Ti on Hf's site next to interstitial O in monoclinic HfO2 (P21/c) (charge -1, spin 1/2, about C1 symmetry, nucleus: Hf with 7 O at 2.05 to 2.25 Å, 3.16 Å from the atom with the most spin) was studied in PBEsol on HSE06 geometries (remark: this charge is never the stable one; the isotropic part lacks core polarization), where its isotropic hyperfine coupling constant of ¹⁷⁷Hf equals -9.50 MHz and its ¹⁷⁷Hf anisotropic hyperfine parameter b (A∥ = a + 2b) equals -0.33 MHz.
Within LDA, the ZrSSe-on-GaSe heterobilayer in the AbbA CbA stacking, ZrSSe planes S-Zr-Se bottom to top (atomic planes listed from the bottom, A/B/C for anions, layers strained to share one in-plane unit cell) (remark: not checked against measurements) is found to have a valence band edge referenced to the upper vacuum level of -6.005 eV and a conduction-band minimum (CBM) measured from the upper-surface vacuum level of -5.486 eV.
Within r2SCAN+rVV10, an N atom (in C4H12NO3Si; bonded to H, C and Si; accepting an H bond from O, donating an H bond to O) of the adsorbed product of the step O-SiH2(NHtBu)* + O3 → O-SiH(NHtBu)(OOOH)* (earlier: SiH2(NHtBu)2 binds at O-H and loses NHtBu as tBuNH2) on (101) face of alpha-cristobalite SiO₂ carrying 4.9 hydroxyls per square nanometre as single silanols (surface coverage 0.61 nm⁻²) (remark: the product may have lower forms) is found to have a bond distance R(N–H) of 1.02 Å, a bond distance R(N–C) of 1.50 Å, a bond distance R(N–Si) of 1.74 Å, an acceptor···H separation in the H bond accepted from O–H of 1.62 Å, a length of the hydrogen bond donated to oxygen, measured between H and the acceptor of 2.05 Å and a height above the topmost non-hydrogen atom of the adsorbate-free surface of 1.2 Å.
Within HSE06 on r2SCAN geometries, an In atom (bonded to 6 O; 2.73 Å from the defect) at interstitial H (charge -1; as a hydroxyl; nearest metals In at 2.6 Å, In at 2.7 Å, In at 2.7 Å, In at 3.0 Å and In at 3.1 Å) in amorphous indium zinc oxide with an atomic In:Zn ratio of 5:1 (remark: such values missed their lab check, which had only other elements; a learned potential made the glass; it may ionize in a larger cell; metals trap two of the electrons, and in HSE06 such forms are almost never as stable as charge +1; includes a lasting rearrangement of the glass) is found to have a ¹¹⁵In quadrupole coupling C_Q (eQV_zz/h) of -161 MHz.
a perovskite (BaZrO₃)_8 cell with 1 O missing and In occupying 2 of the Zr positions (most stable configuration found, relaxed to zero stress, Pmm2, apc ≤ bpc ≤ cpc) was studied in LDA (remark: not checked against measurements; the cell is polar, so this may be a frozen ferroelectric's response; includes local shifts around the defects), where its formal-charge ionic polarization equals 2.4 μC cm⁻².
Within LAK on r2SCAN geometries, a Ga atom (neighbours O at 1.83, 1.84 and 1.90 Å; nearest metal Ga at 3.17 Å; 1.62 Å from the defect) with the most spin in its sphere at an O vacancy (charge +1; the missing O was bonded to 1 In and 2 Ga; nearest metals Ga at 1.6 Å, In at 2.1 Å, Ga at 2.8 Å, In at 3.4 Å and Ga at 3.5 Å) in amorphous indium gallium oxide with an atomic In:Ga ratio of 1:1 (remark: not checked against measurements; a learned potential made the glass; the isotropic part lacks core polarization) is found to have an A_iso(⁶⁹Ga) of 1429 MHz, a smallest-magnitude ⁶⁹Ga A-tensor principal value of 1363 MHz, a principal ⁶⁹Ga hyperfine coupling constant of intermediate magnitude of 1368 MHz and a ⁶⁹Ga HFC tensor principal value of greatest magnitude of 1557 MHz.
Ag3/Rh(111) (energetically preferred 3D or upright adsorption geometry) was studied in PBEsol, where its shortest Ag-Ag bond length in the cluster equals 2.64 Å, its nearest-neighbor distance to a surface Rh atom equals 2.70 Å, its overall charge state of the cluster from Bader charge analysis equals 0.14 e, its Hirshfeld-partitioned net spin moment on the supported cluster equals 0.0 Bohr magnetons and its binding energy of the cluster to the surface, relative to the free cluster in the same frozen geometry (positive if bound) equals 4.60 eV.
The band of the antisymmetric P-H stretch of PH2 bonded to Si (one mode per cell) at the reacting site after the step PH3(g) → PH2* + H* (at the two atoms of one dimer (bare Si and bare Si)) on bare Si₀.₂₅Ge₀.₇₅(001)-2×1 (cell area 2.5 nm²) was studied in PBEsol (remark: the product may have lower forms), where its d_avg of the bonds involved in the stretching mode equals 1.439 Å.
Ti(CH₃)Cl₃* splitting into TiCl₃* and CH₃* on the (111) facet of C54-TiSi₂, Si-terminated, with 17.6 Ti per nm² preadsorbed (surface cell area 1.36 nm²) was studied in rev-vdW-DF2 (remark: this method missed its lab check on clean surfaces' barriers; the program warned about an electronic state; it may split as it lands), where its ETS − EIS, with the adsorbed reactant as initial state equals 0.73 eV.
Potassium replacing silicon in 4H-SiC (P6₃mc, hexagonal) (4H structure, k site of the Si sublattice, defect charge +1, 2 unpaired spins, 1E20 defects/cm3, scattering by free electrons and holes omitted) was studied in r2SCAN + T-matrix and Boltzmann transport (remark: this method missed its lab check on dopants that give free carriers; the defect's scattering is probably a little low; leaves out scattering by the defect's spin or reorientation), where its average phonon-defect relaxation rate 1/τ at 2 THz, force-constant change only equals 1.0 ns⁻¹, its average phonon-defect relaxation rate 1/τ at 3 THz, force-constant change only equals 7.2 ns⁻¹, its average phonon-defect relaxation rate 1/τ at 4 THz, force-constant change only equals 50 ns⁻¹, its average phonon-defect relaxation rate 1/τ at 6 THz, force-constant change only equals 250 ns⁻¹, its average phonon-defect relaxation rate 1/τ at 8 THz, force-constant change only equals 120 ns⁻¹ and its average phonon-defect relaxation rate 1/τ at 12 THz, force-constant change only equals 100 ns⁻¹.
Within harmonic transition-state theory on rev-vdW-DF2, the loss of one H atom from adsorbed N(CH₃)₂ to the Al/Ru-terminated RuAl(110) surface, leaving CH₃NCH₂* and H* (remark: this method missed its lab check on barriers) is found to have a log10 of the forward rate constant in s⁻¹ at 200 °C of 10.9, a log10 of the forward rate constant in s⁻¹ at 300 °C of 11.3, a log10 of the forward rate constant in s⁻¹ at 400 °C of 11.5 and a log10 of the backward rate constant in site⁻¹ s⁻¹ at 300 °C and unit coverages of 4.0.
Within TASK on r2SCAN geometries, bulk InSb (F-43m) in which 3.12% of the indium sites are occupied by germanium (impurity density 4.5×10²⁰ cm⁻³) (non-SOC calculation, ordered array of charge-neutral dopants, undoped r2SCAN+rVV10 cell parameters) (remark: the same calculation in HSE06 missed its lab check) is found to have a calculated Δ(EC − EV) on doping for the host-like band edges of -0.224 eV.
Within r2SCAN+rVV10 with PBEsol's Born charges and ε∞, (Mg, Sb) co-doped rutile TiO₂ with 2 Mg and 4 Sb on Ti sites in 12 formula units (lowest arrangement found, stress-free, space group Pmmn, the ideal rutile cell's axes a ≤ b, single domain at 0 K and fixed strain) (remark: this method missed its lab check; undoped rutile TiO2 comes out much too soft) is found to have an average static dielectric constant of 29.0, an εa(0) of 32.8, a static permittivity εb of 32.8 and a static permittivity parallel to the c axis of 21.2.
Be:ZrO₂ in the antipolar Pbca phase, 3.12 cation% Be, with compensating V_O on 1.56% of O sites (lattice-matched to the polar phase's (001) plane under -2% biaxial strain, own minimum-energy orientation, cation disorder from a single Zr₃₁BeO₆₃ SQS) was studied in r2SCAN+rVV10 (remark: not checked against measurements), where its ΔE relative to the polar Pca2_1 film equals -41.9 meV per formula unit.
Ruthenium replacing niobium in NbSi₂ (P6₂22, hexagonal) (chemical potentials bounded by the elemental phases or spontaneous vacancy formation, competing compounds not considered) was studied in optB86b-vdW on r2SCAN geometries (remark: not checked against measurements), where its defect formation energy of dissolved Ru, Nb-rich chemical potentials, bulk Ru reference equals 0.82 eV and its defect formation energy of dissolved Ru, Si-rich chemical potentials, bulk Ru reference equals -0.78 eV.
SiMe3Cl adsorbed on bare rutile GeO2(110) (coverage 0.93 per nm², intact) was studied in r2SCAN+rVV10 (remark: not checked against measurements; depends on the slab's thickness; at best metastable, as a reacted form is lower in r2SCAN+rVV10), where its adsorbate binding energy Eb (more negative = stronger binding) equals -1.00 eV.